As measured, W5Si3 (I4/mcm) has a density of 14.4 g/cm³ (298 K).
Task: estimate the DFT (r2SCAN) result for D8m W5Si3.
Answer: density 14.58 g/cm³, energy above competing phases 20 meV/atom, cohesive energy 6.89 eV/atom and states at Fermi level 0.46 per eV per atom

Q: What does r²SCAN+rVV10 give for Ti4SnSe8 (space group R-3m)?
A: The density is 5.04 g/cm³, the energy above competing phases is 42 meV/atom, the cohesive energy is 4.61 eV/atom and the states at Fermi level is 0.50 per eV per atom.